Compound; Symmetry; Case; Method; Remark; Result
gas-phase reaction e + ZnCl₂(OH₂) → ZnCl(OH₂) + Cl⁺ + 2e; -; -; ωB97M-V//ωB97X-D3(BJ); not checked against measurements; Eth (thermochemical, 0 K) 17.57 eV
clean (110) surface of tungsten; -; "reaction [C5H7O2]* + MoOCl4 → Cl* + [C5H7O2]MoOCl3* at a full inhibitor layer of acetylacetone (enol) (bound by Hacac → C5H7O2* + ½ H2; 2.7 per nm²), 1.48 nm² surface unit cell, gas-phase pressure of 10 Pa"; transition-state theory on rev-vdW-DF2//r²SCAN+rVV10; "not checked against measurements; each molecule is taken to wait as the bound ion; from a constrained structure, not a true saddle; other bonds change too; the adsorbed precursor is ionized, so this holds only at about one per cell; the product can fall back, so it assumes a further step that takes 1 s; the top may be a constrained point on the way into the layer; with estimated vibrations"; "log10 of net reaction events per site per second at 250 °C, disregarding competing reactions -4.7; log10 of net reaction events per site per second at 400 °C, disregarding competing reactions -6.6; log10 of net reaction events per site per second at 550 °C, disregarding competing reactions -8.0"
4H-SiC; P63mc; Zr on Si's site, 4H polytype, quasi-cubic (k) Si site, neutral, averaged over directions; PBEsol (partly with r²SCAN force constants) + T-matrix and Boltzmann transport; "the same calculation in r2SCAN missed its lab check; from a small supercell, whose images affect the defect strongly"; "threshold defect concentration (10% decrease in lattice thermal conductivity κ_lat, 300 K) 1e+18 cm⁻³; threshold defect concentration (50% decrease in lattice thermal conductivity κ_lat, 300 K) 3.9e+19 cm⁻³"
reaction PhEt* + O* → cyclo[C(CHCH3)CHCHCHCHCH]* + OH* on Mo(110); -; PhEt: ethylbenzene; harmonic transition-state theory on optB88-vdW//rev-vdW-DF2; the same calculation in rev-vdW-DF2 missed its lab check on barriers; "log10(kf/s⁻¹) at 200 °C, per site at unit coverages -0.5; log10(kf/s⁻¹) at 300 °C, per site at unit coverages 1.7; log10(kf/s⁻¹) at 400 °C, per site at unit coverages 3.3; log10 of the reverse rate constant in s⁻¹ at 300 °C, per site at unit coverages 6.8"
amorphous Ga-Zn oxide (Ga:Zn = 1:5); -; "Zn atom (neighbours O at 1.85, 2.02 and 2.07 Å; H at 1.67 Å; nearest metal Ga at 2.75 Å; 1.67 Å from the defect) at interstitial H (charge 0; as H on metal; nearest metals Zn at 1.7 Å, Zn at 1.8 Å, Zn at 3.1 Å, Zn at 3.3 Å and Ga at 3.3 Å)"; LAK on r²SCAN geometries; "a learned potential made the glass; the structure isn't a minimum in HSE06; the isotropic part lacks core polarization; this form is never the stable one in HSE06"; "⁶⁷Zn Fermi contact coupling constant 4.8 MHz; principal value of A(⁶⁷Zn) with the smallest magnitude 2.4 MHz; principal ⁶⁷Zn HFCC (middle in magnitude) -4.9 MHz; ⁶⁷Zn hyperfine tensor eigenvalue of greatest magnitude 17.1 MHz"
hydroxylated α-cristobalite SiO₂(101) with 4.9 single silanols per nm²; -; "reaction O-SiMe2(NMe2)* + MeOH → O-SiMe2(OMe)* + HNMe2 (co-reactant's ligand exchange; following O-H* + SiMe2(NMe2)2 → O-SiMe2(NMe2)* + HNMe2; the grafted Si is bonded to one O of the surface), 1.63 nm² slab cell"; ωB97M-V//r²SCAN+rVV10 with a CCSD(T) cluster correction; "r2SCAN+rVV10 missed its lab check on barriers; a higher saddle may lie on the way"; "forward reaction barrier from the adsorbed state 1.23 eV; transition-state energy relative to the separated reactants 0.47 eV"
the reaction HI* → H* + I* on Ni/Si-terminated NiSi(111); -; -; RPBE//rev-vdW-DF2; the saddle is mainly another motion than the bond's breaking; "forward barrier Ea,fwd, referenced to the adsorbed reactant 0.05 eV; Ea,app (from the gas-phase reactant) 0.10 eV"
amorphous InGaZnO4; -; "O atom (bonded to 1 In, 1 Ga and 1 Zn; 3.22 Å from the defect) at an O vacancy (charge +2; the missing O was bonded to 1 In, 1 Ga and 1 Zn; nearest metals In at 2.2 Å, Ga at 2.4 Å, Zn at 2.7 Å, Zn at 2.8 Å and In at 3.2 Å)"; HSE06 on r²SCAN geometries; "such values missed their lab check; a learned potential made the glass; the sign means little, as η is near 1"; NQCC C_Q for ¹⁷O 6.16 MHz